Calculated properties

HISS gives Cl on O's site in amorphous InGaZnO4 (Fermi level at the conduction band minimum, against ½Cl2 and ½O2) (remark: a learned potential made the glass; not checked against measurements; some of its traps are shallow in r2SCAN, and may ionise in a larger cell) a standard deviation of the site-dependent formation energy for the charge state q = -1 of 0.68 eV.